Calculated properties

Compound, System, Method, Remark, Mean reaction energy (from zero up to this coverage) [eV]
Mo(100) + 1.3 Br/nm² (adsorbed on the bare surface), "reaction Br(g) → Br(surface), 0.79 nm² slab cell", r2SCAN+rVV10, "this method missed its lab check; a rebuilt layer, which a real surface needn't reach; r2SCAN+rVV10's magnetism here may be an artefact", -4.43
initially bare 4H-SiC(11-20) after adsorption of 29.8 F per nm², "reaction HF(g) → F(surface) + 1/2 H2(g), 1.07 nm² slab cell", r2SCAN+rVV10, "this method missed its lab check on metals; a rebuilt layer, which a real surface needn't reach", -1.24